First-principles data

At the r2SCAN level, the (010) face of Ru₂Si (space group Pnma) (8.0 Å film) shows a density of states within about 0.2 eV of the Fermi energy of 0.687 states/eV per atom.
At the HSE06 level, the (010) face of Sn₃Ir₂ (space group C2/c) (12.0 Å film) shows a density of states within about 0.2 eV of the Fermi energy of 0.292 states/eV per atom.
According to PBEsol, the (101̄0) face of SnIn₆Au₂ (space group P3̄m1) (12.1 Å film) (remark: doubtful) has a density of states within about 0.2 eV of the Fermi energy of 0.381 states/eV per atom.
According to r2SCAN+rVV10, the (110) face of Al₅Cu₃NiCo (space group P4mm) (6.2 Å film) (remark: doubtful) has a density of states within about 0.2 eV of the Fermi energy of 0.295 states/eV per atom and a spin polarization around the Fermi energy of -4.74 %.